Calculated properties

| Compound | Space group | Case | Theory | Remark | Calculated bandgap [eV] | measured |
|---|---|---|---|---|---|---|
| trigonal Cu1 Mg1 P2 Y1(11-20) slab | P3m1, #156 | film thickness 8.0 Å | WC | - | 0.7 | - |
| orthorhombic Ru1 V3(0 0 1) slab | Cmcm, #63 | film thickness 8.4 Å | HSE03 | - | 0.0 | - |
| trigonal Al6 Au3 Co1(11-20) slab | P3m1, #156 | film thickness 8.5 Å | BEEF-vdW | - | 0.0 | - |
| monoclinic C1 Mn6 N1 Sn2 | C2/m, #12 | - | HSE06 | doubtful: it relaxed to a cell whose proportions differ from the given one's by over 8% | 0.0 | - |
| Ag2AlGaSe4 | Pc | - | r²SCAN+SOC | - | 1.4 | - |
| Sr2CaAu2 | P4/mbm | - | MS-PBEl | - | 0.0 | - |
| monoclinic Fr3 Lu1 S6 Y2 | C2/m, #12 | - | vdW-DF-cx | - | 2.1 | - |
| tetragonal Al4 Ni1 Pt1 Ru2(1 1 0) slab | P4/mmm, #123 | film thickness 6.4 Å | HSE06 | - | 0.0 | - |
| monoclinic Hf1 Se2 Ta1 Te2 | P2/m, #10 | two-dimensional structure, layer number N = 1 | rMGGAC | - | 0.0 | - |
| 2H-aluminum phosphide(11-20) slab | - | film thickness 11.6 Å | HSE06@PBE | - | 2.6 | bulk AlP (phase not stated): band gap = 2.45 eV (approximate) |
| trigonal ordered Zr0.5Ti0.5NbN2(11-20) slab | P3m1, #156 | film thickness 4.5 Å | r²SCAN+D3(BJ)-ATM | - | 0.0 | - |
| LaCo2SiP | I4mm | - | HSE06 | - | 0.0 | - |
| NiCu3 | - | (001) film, about 13 Å thick ({10-10} on the underlying hexagonal axes), with Fe for the outermost Cu | HSE06 | - | 0.0 | - |
| V5Sb4 | I4/m | (110) surface, 20.7 Å film | HSE06 | - | 0.0 | - |
| trigonal Bi2 Ge2 Se5 | P-3m1, #164 | two-dimensional structure, layer number N = 1 | GW (G₀W₀@r²SCAN) | - | 1.0 | - |
| hexagonal pentacopper silicide | P-62m, #189 | - | HSE06 | - | 0.0 | - |
| tetragonal Co2 La1 P2 | P4/nmm, #129 | - | PBEsol+DMFT | - | 0.0 | Co2 La1 P2 (I4/mmm): band gap = 0 eV (a metal, no gap) |
| orthorhombic Pb2 S1 Se2 Sn1(0 1 0) slab | Imm2, #44 | film thickness 12.0 Å | HSEsol | - | 1.5 | - |
| Au2 Mn1 Zn1 | - | (110) thin film, approximately 9 Å thick, with Pd on the outermost Au sites | AM05 | - | 0.0 | - |
| BaPt2As | I-42d | (110) surface, 5.5 Å film | HSE06 | - | 0.0 | - |
| tetragonal Fe1 Mn4 Ta5(1 0 1) slab | P4/mmm, #123 | film thickness 8.9 Å | HSE06 | - | 0.0 | - |
| trigonal Hf3 S5 Te1 | P31m, #157 | two-dimensional structure, 4-layer slab | HSE06+D3 | - | 1.5 | - |
| tetragonal Nb4 Ta3(1 1 0) slab | I4/mmm, #139 | film thickness 9.3 Å | HSE06 | - | 0.0 | - |
| hexagonal Gd1 Pd1 Sn1 | P-62m, #189 | - | BEEF-vdW | - | 0.0 | - |